First-principles data

crystal  symmetry  case  functional  remark  result
KPF6  R-3  (11-20) surface, 7.3 Å film  r2SCAN+D3(BJ)-ATM  -  ionization energy 9.74 eV
RuTi2  Cmcm  neutral Ru vacancy (VRu), 36-atom simulation cell  r2SCAN  -  density of states within about 0.4 eV of the Fermi level 0.794 states/eV per atom
(010) Al4GaP4As surface  Cm  thickness t = 7.8 Å  LAK  doubtful: it includes the strain energy of another functional's geometry  surface energy 0.99 J/m²
(110) Cd2MgTe3 surface  Cmc21  thickness t = 13.5 Å  PBEsol  -  ionization energy 5.53 eV